Crystal	Case	Method	Remark	Harmonic O-H stretch wavenumber [cm-1]	O-H bond length [Å]	Bader charge of H [e]
interstitial H in a non-crystalline In-Ga-Zn mixed oxide (In:Ga:Zn = 1:1:4 by moles of metal)	charge state -1, H forms a hydroxyl on an O with three Zn neighbours (2.01, 2.06, 2.08 Å), nearest other O 1.54 Å from H	DFT-r2SCAN	a learned potential made the glass; this method's wavenumbers just missed their lab check	2575	1.025	0.62